[r²SCAN] amorphous InGaZnO4 with a low mass density of 5.53 g cm⁻³, Zn atom (bonded to 4 O; 3.52 Å from the defect) at interstitial H (charge +1; as a hydroxyl; nearest metals In at 2.6 Å, Ga at 2.6 Å, In at 3.0 Å, Ga at 3.0 Å and Zn at 3.5 Å) (remark: not checked against measurements; a learned potential made the glass; includes a lasting rearrangement of the glass; without the cell's charged background, about 0.2 eV higher per unit of positive charge; with the core hole its sign may differ): initial-state Zn 1s binding-energy shift (relative to its element's mean in the defect-free film) = 0.19 eV, initial-state Zn 1s binding-energy shift (relative to the same atom without the defect) = 0.40 eV